Calculated properties

When a Cl atom (bonded to Hf of the surface) of the adsorbed product of the step TiCl3* → TiCl2* + Cl* (earlier: TiCl4 dissociates at its bond to Cl) on bare monoclinic HfO2(-111) (coverage 0.76 per nm²) is calculated with r2SCAN on r2SCAN+rVV10 geometries (remark: the product may have lower forms), the ground-state Bader charge of Cl is -0.69 e, the final-state Bader charge of Cl, including the core-hole charge is 0.04 e and the extra electrons in the adsorbate's Bader volumes with the core hole relative to the ground state (overestimate of charge transfer) is 0.20.